{"compound": "hexagonal SiC", "space_group": "No. 186", "system": "substitutional B on the Si site at the C core of the vacancy Frank partial, 4H, 1/4[0001] Burgers vector, ⟨11-20⟩ line, (0001) fault, lowest core configuration found, one defect per 12.3 Å of dislocation line", "method": "r2SCAN", "nearest-neighbor distance of B at the dislocation core, charge state 0 [Å]": 1.55, "Löwdin charge on B at the dislocation core in charge state 0 [e]": 0.18, "Hirshfeld magnetic moment of B at the dislocation core in charge state 0 [Bohr magnetons]": 0.01, "distance of the lowest-energy site from the dislocation core centre, charge state 0 [Å]": 1.3, "excess Voronoi cell volume in the defect-free core at its preferred segregation site (charge state 0) [%]": -1.9}
{"compound": "GaSb", "space_group": "F-43m", "system": "B on Ga's site at the Ga core of the 30° Shockley partial, Burgers vector 1/6⟨112⟩, line along ⟨110⟩, glide plane (111), core structure: glide set, with its core atoms paired along the line, one defect per 17.3 Å of line", "method": "r2SCAN", "distance between boron and its closest atom in the bulk, charge 0 [Å]": 2.37, "net charge on the boron atom from Löwdin population analysis, for the bulk defect with total charge 0 [e]": -0.61, "relaxation volume Ω_rel in the bulk for charge state 0 [Å^3]": -25.3}